Simulation summary

Compound, Space group, Functional, Result
Ca3In2Ge4 (calcium indium germanide), "C2/m, #12", r2SCAN, E_form -0.5 eV per atom
BaYGa3O7, Cmm2, r2SCAN, conduction-band density-of-states effective mass 0.39 m0; NC (300 K) 6.1e+18 per cm³; energy separation to the next conduction band 1.82 eV; mh* 7.9 m0; valence band DOS mass 10 m0; effective valence band density of states (300 K) 8.1e+20 per cm³
Zr2MnB2 (zirconium manganese boride), "P4/mbm, #127", r2SCAN, EFG tensor eigenvalue Vzz for Zr 7.74 ×10²¹ V/m²; electric field gradient asymmetry η at the zirconium nucleus 0.58; magnitude of CQ(Zr) 33.0 MHz; highest Zr NQR frequency 9.35 MHz; EFG tensor eigenvalue Vzz for Mn 2.18 ×10²¹ V/m²; electric field gradient asymmetry η at the manganese nucleus 0.24
C10H24AlNO, "P-1, #2", r2SCAN+rVV10, calculated band gap Eg 4.5 eV
Ca-Ir-Ga compound CaIr2Ga9, "P6/mmm, #191", r2SCAN, lightness (L*) 82; CIE a* -1; b* (CIELAB color) 0.00; C* (CIELAB color) 1
Sr-Au-In-Ga compound Sr2Au3In4Ga, "P-4m2, #115", r2SCAN, EFG tensor eigenvalue Vzz for Sr 2.38 ×10²¹ V/m²; electric field gradient asymmetry η at the strontium nucleus 0.41; magnitude of CQ(Sr) 17.6 MHz; highest Sr NQR frequency 2.89 MHz; EFG tensor eigenvalue Vzz for Ga -5.56 ×10²¹ V/m²; electric field gradient asymmetry η at the gallium nucleus 0.00
Nb2VB6 (niobium vanadium boride), "P6/mmm, #191", r2SCAN, ε1 at 633 nm -13; ε″(633 nm) 16
Y5Sb3 (yttrium antimonide), "Pnma, #62", r2SCAN+rVV10, magnetization M 0.1 μB/atom